Task: estimate the r2SCAN result for Ca2Zn12Ga5 (R-3m).
Answer: states at the Fermi level per eV per atom of its element (Ca 3d) 0.27, states at the Fermi level per eV per atom of its element (Zn 3d) 0.007, states at the Fermi level per eV per atom of its element (Ga 4s) 0.069 and states at the Fermi level per eV per atom of its element (Ga 4p) 0.19

Q: What does r2SCAN give for orthorhombic Mg5Pd6Si (Cmmm)?
A: The interband ε2 (0.5 eV) is 79, the interband ε2 (0.75 eV) is 30, the interband ε2 (1 eV) is 16, the interband ε2 (1.25 eV) is 9.3, the interband ε2 (1.5 eV) is 6.0 and the interband ε2 (2 eV) is 5.9.

Q: What does r2SCAN give for cubic IrPSe (P213)?
A: The electron density of states mass is 0.64 m_e, the effective density of conduction states at 300 K is 1.3e+19 per cm³, the distance to the next conduction band is 0.56 eV, the hole mass is 0.55 m_e, the hole density of states mass is 2.9 m_e and the effective density of valence states at 300 K is 1.2e+20 per cm³.

Q: What does r2SCAN give for Li3AlN2 (Ia-3)?
A: The mean Bader basin volume (Li) is 2.9 Å³, the mean Bader basin volume (Al) is 3.9 Å³ and the mean Bader basin volume (N) is 19.9 Å³.

Q: What does r2SCAN give for orthorhombic CaCuIn (Pnma)?
A: The permittivity at 633 nm (ε1) is -7.8 and the permittivity at 633 nm (ε2) is 22.

Task: estimate the r2SCAN result for hexagonal TiCrB4 (P6/mmm).
Answer: site moments (Ti) -0.08 μB and site moments (Cr) 2.05 μB

Q: What does r2SCAN give for filled skutterudite PrOs4P12?
A: The permittivity at 633 nm (ε1) is 19 and the permittivity at 633 nm (ε2) is 13.

Q: What does r²SCAN+rVV10 give for KTlTcBr6 (P-31c)?
A: The electrons per atom (filled shells, K 3p) is 6.0, the band centre from the valence band top (filled shells, K 3p) is -12.38 eV, the electrons per atom (filled shells, Tl 6s) is 1.9, the band centre from the valence band top (filled shells, Tl 6s) is -3.69 eV, the electrons per atom (filled shells, Tl 6p) is 0.8 and the electrons per atom (filled shells, Tc 4d) is 5.3.

Q: What does r²SCAN+rVV10 give for monoclinic LuBiCl6 (C2)?
A: The hole mass (at 11° from the normal to the bc plane) is 2.2 m_e, the hole mass (at 11° from c) is 4.0 m_e and the hole mass (along b) is 5.3 m_e.

Task: estimate the r2SCAN result for hexagonal CeIr3B2 (P6/mmm).
Answer: interband ε2 (3 eV) 18 and interband ε2 (5 eV) 9.5

Q: What does r2SCAN give for monoclinic CsHgHF6 (Cm)?
A: The distance to the next valence band is 0.52 eV.

Task: estimate the r2SCAN result for Mg8RhCu2 (C2/m).
Answer: plasma frequency 5.74 eV, rms Fermi velocity 8.23 ×10⁵ m/s, resistivity times mean free path 12.8 ×10⁻¹⁶ Ω m², lowest plasma frequency 4.92 eV, highest plasma frequency 6.28 eV and resistivity times mean free path along best axis 10.8 ×10⁻¹⁶ Ω m²

Task: estimate the r2SCAN result for tetragonal MgTiPd6 (P4/mmm).
Answer: mean Bader basin volume (Mg) 5.5 Å³, mean Bader basin volume (Ti) 9.5 Å³ and mean Bader basin volume (Pd) 17.5 Å³

Task: estimate the r2SCAN result for monoclinic AgZn3Al (Cm).
Answer: elastic constant (C44) 29.1 GPa, elastic constant (C55) 26.0 GPa, elastic constant (C66) 36.7 GPa, elastic constant (C15) 2.1 GPa, elastic constant (C25) 4.2 GPa and elastic constant (C35) -7.5 GPa

Q: What does r2SCAN give for LaAuAl2 (Cmcm)?
A: The field gradient Vzz (La) is 9.91 ×10²¹ V/m², the field gradient's asymmetry (La) is 0.37, the quadrupole coupling size (La) is 49.3 MHz, the highest NQR line (La) is 10.4 MHz, the field gradient Vzz (Al) is 0.97 ×10²¹ V/m² and the field gradient's asymmetry (Al) is 0.83.

Task: estimate the r2SCAN result for tetragonal Cu2ZnAsS4 (I-42m).
Answer: absorption of a small sphere in water (400 to 700 nm) 9.7 μm²/μm³ and absorption of a small sphere in water (700 to 1350 nm) 4.6 μm²/μm³